DFT results

Q: What does DFT (r2SCAN) give for LaYS3 (P21/m) (at 600 K)?
A: The median phonon group velocity (heat-carrying modes, minimum-κ direction) is 1.5 km/s and the median heat-carrier lifetime in the least thermally conductive direction is 4.2 ps.